Simulation summary

Within r²SCAN, LaYRhPd (Amm2) is found to have a volume of 23 Å³/atom.